{"compound": "SnSeTe(0 1 0) slab", "space_group": "No. 62", "system": "t_film = 8.1 Å", "method": "HSE", "calculated smallest direct gap [eV]": 1.045}
{"compound": "ScAgF4", "space_group": "P21/c", "system": "(010) surface, 10.3 Å film", "method": "HSE", "calculated smallest direct gap [eV]": 4.377}
{"compound": "AuSbTe(1 1 0) slab", "space_group": "No. 15", "system": "t_film = 4.2 Å", "method": "vdW-DF2", "calculated smallest direct gap [eV]": 0.802}
{"compound": "Mo₂STe₃", "space_group": "No. 31", "method": "HSE", "calculated smallest direct gap [eV]": 1.304}
{"compound": "Be₂SnSiP₄(1 0 0) slab", "space_group": "No. 82", "system": "t_film = 5.2 Å", "method": "HISS", "calculated smallest direct gap [eV]": 1.200}
{"compound": "In₂Ga₂SSe₃", "space_group": "No. 6", "method": "HSEsol", "calculated smallest direct gap [eV]": 1.475}
{"compound": "yttrium fluoride YF₃", "space_group": "No. 165", "system": "(0001) face, t_film = 6.9 Å", "method": "GGA-PBEsol", "calculated smallest direct gap [eV]": 7.308}
{"compound": "indium aluminum nitride InAl₂N₃", "space_group": "No. 9", "system": "(0 1 0) face, t_film = 14.6 Å", "method": "GGA-PBEsol", "calculated smallest direct gap [eV]": 1.547}
{"compound": "VNICl3", "space_group": "P-1", "system": "sheet, 1 layer", "method": "rVV10", "calculated smallest direct gap [eV]": 1.118}
{"compound": "tin zirconium fluoride Sn₂ZrF₈", "space_group": "No. 12", "method": "HSE", "calculated smallest direct gap [eV]": 5.095, "hole mass (harmonic mean over directions) [m_e]": 1.045}
{"compound": "Ca₂GeS₄(0 1 0) slab", "space_group": "No. 70", "system": "t_film = 12.1 Å", "method": "GGA-PBEsol", "calculated smallest direct gap [eV]": 2.143}
{"compound": "indium gallium aluminum selenide In₂GaAlSe₆", "space_group": "No. 15", "method": "HISS", "calculated smallest direct gap [eV]": 1.802}